crystal, symmetry, system, theory, remark, result
Sc3NiGa3Ge2(10-10) surface, "P-62m, No. 189", 11.4 Å thin film, r2SCAN meta-GGA, -, workfunction 3.60 eV
AgZn7Ga4, "P-3m1, No. 164", "neutral silver antisite on the zinc site (site 2 of 4), 48-atom supercell, elemental reference states", HSE06 hybrid DFT, doubtful: it includes the strain energy of another functional's geometry, defect formation energy 0.05 eV
Rb2NbCl6, "Fm-3m, No. 225", "sulfur substitutional on chlorine, 1/24 substitution", PET-OMat-S (machine-learned potential), -, substitution energy E_sub 0.95 eV
SrRhGa3(100) surface, "I4mm, No. 107", 13.0 Å thin film, mBEEF, doubtful: it includes the strain energy of another functional's geometry, surface energy per unit area 0.97 J m⁻²
InGa2AsSb2, "Imm2, No. 44", -, PET-OMat-S (machine-learned potential), -, B0 45 GPa
VPt2S4Te2, "C2/m, No. 12", "free-standing 2D crystal, 1L", PBEsol+DMFT, -, largest persistent d-electron local moment in the paramagnet 1.410 μB; largest instantaneous d-shell magnetic moment 2.124 μB; quasiparticle mass enhancement 2.313
MgPb2SSe2, P3m1, "neutral Pb-on-S antisite, 24-atom cell, from the pure elements", r²SCAN+rVV10, doubtful: it includes the strain energy of another functional's geometry, defect formation energy 3.94 eV
Y4Ru2Ag, -, "(0001) thin film, slab thickness of about 8 Å, surface indexed in the ordered cell", HSE06 hybrid DFT, -, calculated band-gap energy 0.00 eV
Ru3NiAl6(010) surface, "Amm2, No. 38", 4.3 Å thin film, DFT (PBEsol), -, surface energy per unit area 2.05 J m⁻²
Nb5S2, "P-1, No. 2", -, WC, -, density of states within about 0.4 eV of the Fermi energy 0.728 states/eV per atom
SrGeTeO6, P312, "(11-20) surface, 5.1 Å film", r2SCAN meta-GGA, -, electron affinity (EA) 3.61 eV
DyAl3, -, "(111) thin film, around 7 angstroms thick, outermost dysprosium swapped out for scandium", r²SCAN+SOC, -, workfunction 4.19 eV
Pd2AgSb(110) surface, "Fm-3m, No. 225", 11.4 Å thin film, r²SCAN+SOC, -, density of states within about 0.2 eV of the Fermi energy 0.500 states/eV per atom
Cd4HgSe5(100) surface, "I-4m2, No. 119", 8.6 Å thin film, HSE06 hybrid DFT, -, calculated minimum direct energy gap 1.911 eV
ScNi2Au, "P4/mmm, No. 123", "neutral gold antisite on the scandium site, 32-atom supercell, elemental reference states", r2SCAN meta-GGA, -, defect formation energy 2.14 eV
TiNbW4N6, "Pmm2, No. 25", "neutral tungsten monovacancy (site 1 of 2), 48-atom supercell, elemental reference states", vdW-DF-cx, doubtful: it includes the strain energy of another functional's geometry, defect formation energy -1.22 eV